{"compound": "hexagonal Zr₂Fe₃Os", "space_group": "P6₃/mmc, no. 194", "method": "r²SCAN+rVV10", "heat of formation [eV per atom]": -0.28}
{"compound": "monoclinic Y₂C₃Te", "space_group": "C2/m, no. 12", "system": "spin-restricted", "method": "r²SCAN+rVV10", "heat of formation [eV per atom]": -0.70}
{"compound": "tetragonal LaCo", "space_group": "I4₁/amd, no. 141", "method": "r²SCAN", "heat of formation [eV per atom]": 0.04}
{"compound": "triclinic InWO₃", "space_group": "P1̄, no. 2", "method": "r²SCAN", "heat of formation [eV per atom]": -1.87}
{"compound": "NbFe12Co3Be32", "space_group": "I-4m2", "method": "r²SCAN", "heat of formation [eV per atom]": -0.22}
{"compound": "trigonal Mg₃Rh₂Sb₄", "space_group": "P3̄m1, no. 164", "method": "r²SCAN+rVV10", "heat of formation [eV per atom]": -0.46}
{"compound": "hexagonal LiBaAs", "space_group": "P6̄m2, no. 187", "method": "r²SCAN+rVV10", "heat of formation [eV per atom]": -1.15}
{"compound": "monoclinic CuV₄O₁₀", "space_group": "C2, no. 5", "method": "r²SCAN", "heat of formation [eV per atom]": -2.33}
{"compound": "orthorhombic BaRu₂O₇", "space_group": "Ama2, no. 40", "method": "r²SCAN", "heat of formation [eV per atom]": -1.31}
{"compound": "monoclinic YInW₂N₆", "space_group": "P2₁/m, no. 11", "method": "r²SCAN+rVV10", "heat of formation [eV per atom]": -0.78}
{"compound": "trigonal In₇Ge₃", "space_group": "P3̄m1, no. 164", "method": "r²SCAN", "heat of formation [eV per atom]": 0.01}
{"compound": "Y2MoO5", "space_group": "P4/m", "method": "r²SCAN", "heat of formation [eV per atom]": -3.24}
{"compound": "monoclinic PdGaS₃", "space_group": "P2/m, no. 10", "method": "r²SCAN+rVV10", "heat of formation [eV per atom]": -0.56}
{"compound": "orthorhombic Ca₂Mn₂N₃H", "space_group": "Cmcm, no. 63", "method": "r²SCAN", "heat of formation [eV per atom]": -0.78}
{"compound": "monoclinic Cd₂Sc₂O₅", "space_group": "C2/m, no. 12", "method": "r²SCAN", "heat of formation [eV per atom]": -2.66}
{"compound": "triclinic GaMo₃O₆", "space_group": "P1̄, no. 2", "method": "r²SCAN", "heat of formation [eV per atom]": -1.87}